orthorhombic KMnO2 (Cmcm)
functional: r²SCAN+U, with faces that a learned potential relaxed and DFT didn't
formation energy of a 5 nm particle, from slabs that a learned potential relaxed and DFT didn't: -1.849 eV per atom

tetragonal AgCu2Sc2 (I4/mmm)
functional: r²SCAN
shear modulus: 37 GPa
Young's modulus: 98 GPa

rhombohedral Ag16HfO48Ta14U (R3)
functional: r²SCANh
volume: 12.2 Å³/atom

orthorhombic AlAsTeZn(010) slab (Pmn21)
functional: r²SCAN
surface energy: 0.48 J/m2

orthorhombic Ag2CsTe2 (Pnma)
functional: r²SCAN
adsorption energy of COOH by r2SCAN: -0.83 eV
adsorption energy of HCOO by r2SCAN: -0.78 eV
adsorption energy of COOH less that of HCOO by r2SCAN: -0.06 eV

cubic BeCd3Te4(100) slab (P-43m)
functional: r²SCAN+rVV10
surface energy: 0.50 J/m2

triclinic Br18Cs6InPb5(-111) slab (P1)
functional: r²SCAN+rVV10
remark: perhaps lowered by a distortion
surface energy: 0.26 J/m2

cubic B2Ba2N4Sr(311) slab (Fd-3m)
functional: r²SCAN
remark: perhaps lowered by a distortion
surface energy: 0.92 J/m2